With PBEsol, we obtain for orthorhombic W₂MoAl (Ama2) a density of states within about 0.4 eV of the Fermi level of 0.393 states/eV per atom.
Calculations on monoclinic ordered MoS₀.₅Te₀.₇₅Se₀.₇₅ (Pm) with r²SCAN+rVV10 yield a volume of 21.7 Å³ per atom.
With PET-OMAD-S (machine-learned potential), we obtain for the (100) surface of tetragonal Ba₂TeH₂ (I4/mmm) (13.0 Å film) a surface energy of 0.69 J/m².
Calculations on La2GaAl5 (Amm2) with PET-MAD-S 1.6 (machine-learned potential) yield a formation energy of -0.53 eV per atom.
Calculations on the (101̄0) surface of hexagonal ScZrIn (P6₃/mmc) (13.0 Å film) with PBEsol (remark: doubtful: the cells may differ in a second way, such as a distortion that only some of them made, so their differences needn't come from the stated change) yield a density of states within about 0.2 eV of the Fermi level of 1.332 states/eV per atom.
With HSE06, we obtain for a neutral Al antisite on the Ga site (Al_Ga) (site 1 of 4) in rhombohedral In₂Ga₄AlAs₇ (R3m) (56-atom cell) a theoretical widest gap near the Fermi level of 0.715 eV and a theoretical gap between filled and empty levels of 0.715 eV.
With PBEsol+DMFT, we obtain for a 2D slab of monoclinic PtPdSe₄ (C2/m) (1 layer) a largest lasting moment of a d shell in the paramagnet of 0.000 μB and a largest instantaneous moment of a d shell of 0.978 μB.
With PBEsol, we obtain for triclinic CuMnGaS₃ (P1) a volume of 19.0 Å³ per atom.
With PBEsol+DMFT, we obtain for the (112̄0) surface of hexagonal MnFe₂Ni (P6̄m2) (6.1 Å film) a largest lasting moment of a d shell in the paramagnet of 3.064 μB and a largest instantaneous moment of a d shell of 3.373 μB.
Calculations on rhombohedral Mo₃As₂P (R32) with r2SCAN yield a volume of 15.6 Å³ per atom.
With r2SCAN, we obtain for KNaCuS2 (Cmc21) a density of states within about 0.4 eV of the Fermi level of 0.391 states/eV per atom.
With HSEsol, we obtain for the (101̄0) surface of trigonal Pb₆Se₅Te (P3̄m1) (3.8 Å film) a theoretical smallest direct gap of 1.279 eV.
With vdW-DF-cx, we obtain for tetragonal TiHg (P4/mmm) a density of states within about 0.2 eV of the Fermi level of 1.076 states/eV per atom, a mean Fermi velocity of 3.388 10⁵ m/s, a spin polarisation near the Fermi level of -18.89 % and a largest spin moment on one atom of 0.694 μB.
Calculations on hexagonal Ni₆CuGe (P6̄m2) with PBEsol yield a lattice constant a of 4.966 Å and a lattice constant c of 4.037 Å.
With BEEF-vdW, we obtain for the (110) surface of Mn3Co5Ni2 (P4/mmm) (5.2 Å film) (remark: not the ground state) a density of states within about 0.2 eV of the Fermi level of 1.094 states/eV per atom, a spin polarisation near the Fermi level of -56.14 % and a largest spin moment on one atom of 3.851 μB.
With r²SCAN+rVV10, we obtain for tetragonal Sr₂MnS₂F₂ (P4̄m2) a largest spin moment on one atom of 4.238 μB.
With HSEsol, we obtain for the (112̄0) surface of trigonal ordered In₀.₅Al₁.₅NP (P3m1) (5.3 Å film) a theoretical smallest direct gap of 1.878 eV.
With HSE06, we obtain for the (100) surface of CrCu8 (I4/mmm) (7.6 Å film) (remark: doubtful) a density of states within about 0.2 eV of the Fermi level of 0.302 states/eV per atom and a spin polarisation near the Fermi level of -7.73 %.
Calculations on MnNi2 (I41/amd) with r2SCAN yield a lattice constant a of 3.546 Å, a lattice constant c of 21.96 Å, a density of 8.292 g/cm³, a mean distance to the nearest neighbour of 2.495 Å and a shortest distance between two atoms of 2.489 Å.
Calculations on the (101̄1) surface of rhombohedral Ca₄S₃ (R3̄m) (10.2 Å film) with N12 (remark: doubtful: it includes the strain energy of another functional's geometry) yield a surface energy of 0.96 J/m².
With SG4, we obtain for monoclinic ordered AgNbSe₀.₅S₂.₅ (Cm) a theoretical band gap of 0.00 eV.
With PET-OMat-S (machine-learned potential), we obtain for orthorhombic Ru₆CoRhAl₈ (Cmmm) a shear modulus (Hill average) of 101.9 GPa, a Young's modulus (Hill average) of 259.7 GPa, a highest zone-centre vibration of the computed cell of 355.3 cm⁻¹, an energy of mixing from Ru3CoAl4 and Ru3RhAl4 in the I4/mmm structure of 0.952 meV/atom, a Poisson's ratio (Hill average) of 0.274 and a longitudinal speed of sound in a polycrystal of 6.536 km/s.
With HISS, we obtain for the (112̄0) surface of rhombohedral NiPtO₃ (R3̄) (5.1 Å film) (remark: not the ground state) a theoretical band gap of 1.44 eV.
Calculations on Sn incorporated on the Ti sublattice (Sn_Ti) in orthorhombic CaTi₂O₄ (Cmcm) (1 in 12) with TASK yield a density of states within about 0.4 eV of the Fermi level of 0.349 states/eV per atom.